gold (No. 225), freestanding 1.07-nm-diameter nanowire oriented along the [100] direction, 21 atoms per unit cell, T = 300 K, transport along the wire axis
functional: PBEsol + non-self-consistent spin-orbit coupling on rescaled r2SCAN geometries
remark: not checked against measurements
ballistic conductance G_b: 8.76 G₀
area-specific ballistic conductance G_bal/A: 0.775 ×10¹⁵ S/m²
bulk-normalized ballistic conductance per area: 0.878
relative conductivity σ/σ_bulk (constant-τ approximation, same τ for both): 0.612

rhodium aluminide (No. 221), freestanding 0.98-nm-diameter nanowire oriented along the [110] direction, periodic Al12Rh12 cell of 24 atoms, current parallel to the wire, at 300 K
functional: PBEsol + non-self-consistent spin-orbit coupling on rescaled r2SCAN geometries
remark: not checked against measurements
ballistic quantum conductance at ΔE_F = -0.2 eV: 5.05 G₀
ballistic quantum conductance at ΔE_F = -0.1 eV: 5.94 G₀
ballistic quantum conductance at ΔE_F = +0.1 eV: 5.44 G₀
ballistic quantum conductance at ΔE_F = +0.2 eV: 7.02 G₀

osmium (No. 194), freestanding 0.44-nm-diameter nanowire oriented along the [2-1-10] direction, 3 atoms per unit cell, T = 300 K, transport along the wire axis
functional: PBEsol on rescaled r2SCAN geometries
remark: not checked against measurements
ballistic quantum conductance at ΔE_F = -0.2 eV: 3.84 G₀
ballistic quantum conductance at ΔE_F = -0.1 eV: 2.85 G₀
ballistic quantum conductance at ΔE_F = +0.1 eV: 3.01 G₀
ballistic quantum conductance at ΔE_F = +0.2 eV: 3.94 G₀

silver (No. 225), freestanding 0.57-nm-diameter nanowire oriented along the [100] direction, 6 atoms per unit cell, T = 300 K, transport along the wire axis
functional: r2SCAN
remark: not checked against measurements; very sensitive to the Fermi level
ballistic conductance G_b: 2.34 G₀
area-specific ballistic conductance G_bal/A: 0.717 ×10¹⁵ S/m²
bulk-normalized ballistic conductance per area: 0.838
relative conductivity σ/σ_bulk (constant-τ approximation, same τ for both): 0.649

molybdenum disilicide (No. 139), freestanding 0.82-nm-diameter nanowire oriented along the [110] direction, periodic Mo6Si12 cell of 18 atoms, current parallel to the wire, at 300 K
functional: r2SCAN
remark: not checked against measurements; magnetic here, unlike the bulk, perhaps spuriously; functionals differ widely on its moments; its moments gain little, and may vanish with more k-points
ballistic quantum conductance at ΔE_F = -0.2 eV: 4.03 G₀
ballistic quantum conductance at ΔE_F = -0.1 eV: 4.70 G₀
ballistic quantum conductance at ΔE_F = +0.1 eV: 4.46 G₀
ballistic quantum conductance at ΔE_F = +0.2 eV: 3.78 G₀

ruthenium aluminide (No. 221), freestanding 1.47-nm-diameter nanowire oriented along the [100] direction, periodic Al19Ru19 cell of 38 atoms, current parallel to the wire, at 300 K
functional: RPBE on rescaled r2SCAN geometries
remark: not checked against measurements; functionals differ widely on its moments; the k-mesh may miscount a channel; another spin state competes
ballistic quantum conductance at ΔE_F = -0.2 eV: 24.6 G₀
ballistic quantum conductance at ΔE_F = -0.1 eV: 23.8 G₀
ballistic quantum conductance at ΔE_F = +0.1 eV: 22.4 G₀
ballistic quantum conductance at ΔE_F = +0.2 eV: 21.2 G₀

tungsten carbide (No. 187), freestanding 1.06-nm-diameter nanowire oriented along the [0001] direction, periodic W12C12 cell of 24 atoms, current parallel to the wire, at 300 K
functional: PBEsol on rescaled r2SCAN geometries
remark: not checked against measurements; functionals differ widely on its moments
ballistic conductance G_b: 10.2 G₀
area-specific ballistic conductance G_bal/A: 0.906 ×10¹⁵ S/m²
bulk-normalized ballistic conductance per area: 3.69
relative conductivity σ/σ_bulk (constant-τ approximation, same τ for both): 2.60

IrAl (No. 221), freestanding 0.49-nm-diameter nanowire oriented along the [110] direction, periodic Al3Ir3 cell of 6 atoms, current parallel to the wire, at 300 K
functional: RPBE on rescaled r2SCAN geometries
remark: not checked against measurements; functionals differ widely on its moments; its moments gain little, and may vanish with more k-points; gapped, so only thermal carriers conduct and the value is very unsure
ballistic conductance G_b: 1.69 G₀
area-specific ballistic conductance G_bal/A: 0.671 ×10¹⁵ S/m²
bulk-normalized ballistic conductance per area: 2.09
relative conductivity σ/σ_bulk (constant-τ approximation, same τ for both): 0.983